Simulation summary

Formula  Space group  Theory  Result
PtZn3  Pmmn, no. 59  DFT-r2SCAN  electrons per atom (filled shells, Pt 5d) 9.4; band centre from the Fermi level (filled shells, Pt 5d) -3.77 eV; electrons per atom (filled shells, Zn 3d) 10; band centre from the Fermi level (filled shells, Zn 3d) -7.81 eV
Ga9Pd4Sc11  Cmmm, no. 65  DFT-r2SCAN  electrons per atom (filled shells, Ga 4p) 2.5; band centre from the Fermi level (filled shells, Ga 4p) -2.52 eV
La8CuIn2  C2/m  DFT-r2SCAN  electrons per atom (filled shells, In 5s) 1.1; band centre from the Fermi level (filled shells, In 5s) -5.40 eV; electrons per atom (filled shells, In 5p) 2.1; band centre from the Fermi level (filled shells, In 5p) -1.42 eV
AgO2Pd  Pmna, no. 53  DFT-r2SCAN  electrons per atom (filled shells, Ag 4d) 9.4; band centre from the valence band top (filled shells, Ag 4d) -3.86 eV; electrons per atom (filled shells, Pd 4d) 8.5; band centre from the valence band top (filled shells, Pd 4d) -2.45 eV; electrons per atom (filled shells, O 2p) 4.9; band centre from the valence band top (filled shells, O 2p) -4.48 eV
Cu2In3Y2  C2/m, no. 12  DFT-r2SCAN  electrons per atom (filled shells, Y 4d) 2.1; band centre from the Fermi level (filled shells, Y 4d) -1.93 eV; electrons per atom (filled shells, Cu 3d) 9.7; band centre from the Fermi level (filled shells, Cu 3d) -3.35 eV; electrons per atom (filled shells, In 5s) 1.1; band centre from the Fermi level (filled shells, In 5s) -6.08 eV
HNpSi  Cmcm, no. 63  DFT-r2SCAN  electrons per atom (filled shells, H 1s) 1.0; band centre from the Fermi level (filled shells, H 1s) -5.09 eV
BiMg14Sn  Amm2, no. 38  DFT-r2SCAN  electrons per atom (filled shells, Sn 5s) 1.8; band centre from the Fermi level (filled shells, Sn 5s) -7.25 eV; electrons per atom (filled shells, Sn 5p) 3.7; band centre from the Fermi level (filled shells, Sn 5p) -3.00 eV; electrons per atom (filled shells, Bi 6s) 1.9; band centre from the Fermi level (filled shells, Bi 6s) -11.40 eV
Ce(IO3)4  P42/n  r2SCAN+rVV10  electrons per atom (filled shells, O 2p) 4.8; band centre from the valence band top (filled shells, O 2p) -2.04 eV
BaSn3Sb4  Pnma  r2SCAN+rVV10  electrons per atom (filled shells, Sb 5s) 1.7; band centre from the Fermi level (filled shells, Sb 5s) -9.33 eV; electrons per atom (filled shells, Sb 5p) 3.6; band centre from the Fermi level (filled shells, Sb 5p) -2.73 eV
Ni4ScSi4Zr2  Immm, no. 71  DFT-r2SCAN  electrons per atom (filled shells, Sc 3d) 2.0; band centre from the Fermi level (filled shells, Sc 3d) -2.16 eV; electrons per atom (filled shells, Zr 4d) 3.2; band centre from the Fermi level (filled shells, Zr 4d) -2.91 eV; electrons per atom (filled shells, Ni 3d) 8.9; band centre from the Fermi level (filled shells, Ni 3d) -2.39 eV
Pd7Te2Y  I4/mmm, no. 139  DFT-r2SCAN  electrons per atom (filled shells, Y 4d) 1.9; band centre from the Fermi level (filled shells, Y 4d) -3.01 eV; electrons per atom (filled shells, Pd 4d) 9.3; band centre from the Fermi level (filled shells, Pd 4d) -2.99 eV; electrons per atom (filled shells, Te 5s) 1.7; band centre from the Fermi level (filled shells, Te 5s) -12.83 eV
zinc selenite  C2/m, no. 12  r2SCAN+rVV10  electrons per atom (filled shells, Zn 3d) 9.9; band centre from the valence band top (filled shells, Zn 3d) -4.80 eV; electrons per atom (filled shells, Se 4p) 2.1; band centre from the valence band top (filled shells, Se 4p) -5.33 eV; electrons per atom (filled shells, O 2p) 5.0; band centre from the valence band top (filled shells, O 2p) -3.41 eV
LaSi2Zn2  P4/mmm, no. 123  DFT-r2SCAN  electrons per atom (filled shells, Si 3p) 3.2; band centre from the Fermi level (filled shells, Si 3p) -3.73 eV
Pd14SbY  P4/mmm, no. 123  DFT-r2SCAN  electrons per atom (filled shells, Y 4d) 2.0; band centre from the Fermi level (filled shells, Y 4d) -3.10 eV; electrons per atom (filled shells, Pd 4d) 9.3; band centre from the Fermi level (filled shells, Pd 4d) -2.50 eV; electrons per atom (filled shells, Sb 5s) 1.5; band centre from the Fermi level (filled shells, Sb 5s) -10.28 eV
Ba2Na3S6U  C2/m, no. 12  r2SCAN+rVV10  electrons per atom (filled shells, Ba 5p) 6.0; band centre from the valence band top (filled shells, Ba 5p) -12.01 eV; electrons per atom (filled shells, U 6d) 2.7; electrons per atom (filled shells, U 5f) 2.8; band centre from the valence band top (filled shells, U 5f) -0.80 eV; electrons per atom (filled shells, S 3p) 5.0
As2C2Nb3Ti  P3m1, no. 156  DFT-r2SCAN  electrons per atom (filled shells, As 4s) 1.5; band centre from the Fermi level (filled shells, As 4s) -11.82 eV; electrons per atom (filled shells, As 4p) 3.6; band centre from the Fermi level (filled shells, As 4p) -3.91 eV
BCo2Fe2La  Cmm2, no. 35  DFT-r2SCAN  electrons per atom (filled shells, La 5d) 2.5; band centre from the Fermi level (filled shells, La 5d) -2.70 eV; electrons per atom (filled shells, La 4f) 0.2; band centre from the Fermi level (filled shells, La 4f) -1.84 eV; electrons per atom (filled shells, Fe 3d) 6.7; band centre from the Fermi level (filled shells, Fe 3d) -2.72 eV
Br5Na2Pu  Cmcm, no. 63  r2SCAN+U  electrons per atom (filled shells, Pu 6d) 1.8; electrons per atom (filled shells, Pu 5f) 5.3; band centre from the valence band top (filled shells, Pu 5f) -0.66 eV; electrons per atom (filled shells, Br 4p) 5.5; band centre from the valence band top (filled shells, Br 4p) -1.96 eV
I5MgRb3  I4/mcm, no. 140  r2SCAN+rVV10  electrons per atom (filled shells, Rb 4p) 6.0; band centre from the valence band top (filled shells, Rb 4p) -10.23 eV; electrons per atom (filled shells, I 5p) 5.7; band centre from the valence band top (filled shells, I 5p) -1.43 eV
BaPt2Zn5  Immm, no. 71  DFT-r2SCAN  electrons per atom (filled shells, Ba 5p) 6.0; band centre from the Fermi level (filled shells, Ba 5p) -13.89 eV; electrons per atom (filled shells, Pt 5d) 9.4; band centre from the Fermi level (filled shells, Pt 5d) -3.56 eV; electrons per atom (filled shells, Zn 3d) 10; band centre from the Fermi level (filled shells, Zn 3d) -7.40 eV
In3LaNi  Pnma, no. 62  DFT-r2SCAN  electrons per atom (filled shells, La 5d) 2.2; band centre from the Fermi level (filled shells, La 5d) -1.91 eV; electrons per atom (filled shells, La 4f) 0.1; band centre from the Fermi level (filled shells, La 4f) -1.24 eV; electrons per atom (filled shells, Ni 3d) 8.9; band centre from the Fermi level (filled shells, Ni 3d) -1.65 eV
As4MgMn6  P-6m2, no. 187  DFT-r2SCAN  electrons per atom (filled shells, Mn 3d) 5.6; band centre from the Fermi level (filled shells, Mn 3d) -3.22 eV; electrons per atom (filled shells, As 4s) 1.7; band centre from the Fermi level (filled shells, As 4s) -12.03 eV; electrons per atom (filled shells, As 4p) 4.3; band centre from the Fermi level (filled shells, As 4p) -4.11 eV
Ag3CuIn4Te8  P-4, no. 81  r2SCAN+rVV10  electrons per atom (filled shells, Ag 4d) 9.9; band centre from the valence band top (filled shells, Ag 4d) -3.98 eV; electrons per atom (filled shells, Cu 3d) 9.8; band centre from the valence band top (filled shells, Cu 3d) -2.00 eV; electrons per atom (filled shells, In 5s) 1.1; band centre from the valence band top (filled shells, In 5s) -6.28 eV
BaAg2BiF8  Pmn21  DFT-r2SCAN  electrons per atom (filled shells, Ag 4d) 9.6; band centre from the Fermi level (filled shells, Ag 4d) -2.07 eV; electrons per atom (filled shells, Ba 5p) 5.9; band centre from the Fermi level (filled shells, Ba 5p) -10.54 eV; electrons per atom (filled shells, Bi 6s) 1.9; band centre from the Fermi level (filled shells, Bi 6s) -8.40 eV
Y3Cu  Pnma  DFT-r2SCAN  electrons per atom (filled shells, Y 4d) 2.1; band centre from the Fermi level (filled shells, Y 4d) -1.16 eV; electrons per atom (filled shells, Cu 3d) 9.7; band centre from the Fermi level (filled shells, Cu 3d) -3.40 eV
GaSbY2Zr2  I4mm, no. 107  DFT-r2SCAN  electrons per atom (filled shells, Ga 4p) 2.6; band centre from the Fermi level (filled shells, Ga 4p) -1.55 eV; electrons per atom (filled shells, Sb 5s) 1.5; band centre from the Fermi level (filled shells, Sb 5s) -10.09 eV; electrons per atom (filled shells, Sb 5p) 3.8; band centre from the Fermi level (filled shells, Sb 5p) -3.36 eV
S5TlV3  C2/m, no. 12  DFT-r2SCAN  electrons per atom (filled shells, Tl 6s) 1.8; band centre from the Fermi level (filled shells, Tl 6s) -5.38 eV; electrons per atom (filled shells, Tl 6p) 0.9; electrons per atom (filled shells, V 3d) 3.7; band centre from the Fermi level (filled shells, V 3d) -2.39 eV; electrons per atom (filled shells, S 3p) 4.7
YPdCuZn  R3m  DFT-r2SCAN  electrons per atom (filled shells, Y 4d) 2.2; band centre from the Fermi level (filled shells, Y 4d) -2.43 eV; electrons per atom (filled shells, Pd 4d) 9.4; band centre from the Fermi level (filled shells, Pd 4d) -3.45 eV; electrons per atom (filled shells, Cu 3d) 9.8; band centre from the Fermi level (filled shells, Cu 3d) -3.29 eV
kröhnkite-type Na2Cd(SO4)2·2H2O  -  DFT-r2SCAN  electrons per atom (filled shells, Cd 4d) 10; band centre from the valence band top (filled shells, Cd 4d) -5.97 eV; electrons per atom (filled shells, H 1s) 0.4; band centre from the valence band top (filled shells, H 1s) -7.18 eV; electrons per atom (filled shells, S 3p) 1.2; band centre from the valence band top (filled shells, S 3p) -5.93 eV
CsGdMo2O8  P2/c  DFT-r2SCAN  electrons per atom (filled shells, Cs 5p) 6.0; band centre from the valence band top (filled shells, Cs 5p) -5.91 eV; electrons per atom (filled shells, Gd 5d) 1.1; band centre from the valence band top (filled shells, Gd 5d) -2.88 eV; electrons per atom (filled shells, Gd 4f) 7.1; band centre from the valence band top (filled shells, Gd 4f) -2.12 eV
As2O6ThTl2  C2/m, no. 12  r2SCAN+rVV10  electrons per atom (filled shells, O 2p) 4.8; band centre from the valence band top (filled shells, O 2p) -3.16 eV
ordered ZrSiSe0.5S0.5  P4mm, no. 99  DFT-r2SCAN  electrons per atom (filled shells, S 3p) 4.6; band centre from the Fermi level (filled shells, S 3p) -4.36 eV